{"compound": "rutile TiO2 with 2 Al for Ti and 1 O vacancy in 16 formula units", "system": "lowest arrangement found, (101) film at +2% biaxial strain, space group P1", "method": "PBEsol", "remark": "not checked against measurements; the rutile cell can't hold a distortion that may lower it; for one orientation of the dopants", "lowest optical phonon frequency at q = 0 (47-atom cell, no non-analytic correction) [cm^-1]": 80, "highest zone-centre optical phonon frequency in the 47-atom cell without LO-TO splitting [cm^-1]": 865}
{"compound": "anatase TiO2 with 2 Sc for Ti and 2 Cl for O in 8 formula units", "system": "lowest arrangement found, stress-free, space group P1", "method": "DD-PBE0 on r2SCAN+rVV10 geometries", "remark": "not checked against measurements", "calculated energy band gap [eV]": 4.3}